| formula | symmetry | theory | result |
|---|---|---|---|
| orthorhombic CdLi2SiO4 | Pnma | DFT (r2SCAN) | rms atomic displacement of lithium per Cartesian direction at 0 K 0.079 Å; rms atomic displacement of cadmium per Cartesian direction at 0 K 0.040 Å; rms atomic displacement of silicon per Cartesian direction at 0 K 0.042 Å; rms atomic displacement of oxygen per Cartesian direction at 0 K 0.056 Å |
| tetragonal NaLiS (sodium lithium sulfide) | P4/nmm | DFT (r2SCAN) | rms atomic displacement of sodium per Cartesian direction at 0 K 0.073 Å; rms atomic displacement of lithium per Cartesian direction at 0 K 0.085 Å; rms atomic displacement of sulfur per Cartesian direction at 0 K 0.055 Å |